| compound | symmetry | method | RPA stabilization energy of the lowest antiferro- or ferrimagnetic order over FM [meV per magnetic atom] |
|---|---|---|---|
| orthorhombic thulium orthoferrite | - | derived from the RPA on the spins' coupling (on r2SCAN+U's orbitals) | 175 |
| triclinic NiAsO3 | P1 | derived from the RPA on the spins' coupling (on r2SCAN+U's orbitals) | 5.6 |
| Ni2Mn3O8 | C2/m | derived from the RPA on the spins' coupling (on r2SCAN+U's orbitals) | 70 |
| monoclinic ZnCrO(PO4) | C2/c | derived from the RPA on the spins' coupling (on r2SCAN+U's orbitals) | 19 |